Computed values

We ran MACE-MPA-0 (machine-learned potential) on HfZr2MoC2N2 [Cm] (1 + 1 superlattice) and found that its G_Hill is 97.19 GPa, its modulus of elasticity (Hill average) is 251.2 GPa, its largest normal-mode wavenumber at the simulation cell's Brillouin-zone center is 454.2 1/cm, its Poisson's ratio (Hill) is 0.292, its polycrystalline longitudinal sound velocity is 6.193 km/s and its polycrystalline transverse sound velocity is 3.354 km/s. We ran GGA-PBE on CuAu-ordered Ga2AsP [P-4m2] (1 + 1 superlattice) and found that its G_Hill is 45.88 GPa, its modulus of elasticity (Hill average) is 112.5 GPa, its Poisson's ratio (Hill) is 0.226, its HV (empirical estimate) is 6.929 GPa, its polycrystalline longitudinal sound velocity is 5.321 km/s and its polycrystalline transverse sound velocity is 3.165 km/s. When Ti2MoWSe2S2 [P3m1] (1 + 1 superlattice) is calculated with PET-OMAD-S (machine-learned potential), the G_Hill is 102.0 GPa, the modulus of elasticity (Hill average) is 253.9 GPa, the elastic stiffness constant C11 is 247.5 GPa, the elastic stiffness constant C12 is 99.02 GPa, the elastic stiffness constant C13 is 125.0 GPa and the elastic stiffness constant C33 is 318.8 GPa. When MoWS4 [P-6m2] is calculated with rVV10, the G_Hill is 37.44 GPa, the modulus of elasticity (Hill average) is 92.71 GPa, the elastic stiffness constant C11 is 216.6 GPa, the elastic stiffness constant C12 is 54.37 GPa, the elastic stiffness constant C13 is 13.05 GPa and the elastic stiffness constant C33 is 57.38 GPa. We ran PET-OMAD-S (machine-learned potential) on CsSc2CAs [P4mm] and found that its G_Hill is 13.06 GPa, its modulus of elasticity (Hill average) is 34.62 GPa, its elastic stiffness constant C11 is 77.83 GPa, its elastic stiffness constant C12 is 39.77 GPa, its elastic stiffness constant C13 is 12.56 GPa and its elastic stiffness constant C33 is 40.25 GPa. We ran PET-OMat-S (machine-learned potential) on WMoN2 [P-3m1] (superlattice with 1/1 periodicity) and found that its G_Hill is 222.2 GPa, its modulus of elasticity (Hill average) is 550.3 GPa and its largest normal-mode wavenumber at the simulation cell's Brillouin-zone center is 567.7 1/cm. When Th2SiGeTe2 [P4/mmm] (superlattice with 1/1 periodicity) is calculated with GGA-PBEsol, the G_Hill is 50.29 GPa, the modulus of elasticity (Hill average) is 126.0 GPa, the Poisson's ratio (Hill) is 0.253, the polycrystalline longitudinal sound velocity is 4.167 km/s, the polycrystalline transverse sound velocity is 2.397 km/s and the θD from elastic constants is 267.8 K.